Calculated properties

| compound | system | theory | remark | ²H quadrupole coupling constant C_Q [MHz] | EFG asymmetry parameter η |
|---|---|---|---|---|---|
| InGaZnO4 with an amorphous structure | H atom (neighbours Ga at 1.60 Å (which has 3 O); nearest O at 2.71 and 2.79 Å) at an O vacancy holding one H (charge +1; as H on metal; the missing O was bonded to 1 Ga and 2 Zn; nearest metals Ga at 1.7 Å, Zn at 2.2 Å, Zn at 2.3 Å, Ga at 3.2 Å and Ga at 3.4 Å) | LAK on r2SCAN geometries | such values missed their lab check, which had only other elements; a learned potential made the glass | 0.071 | 0.08 |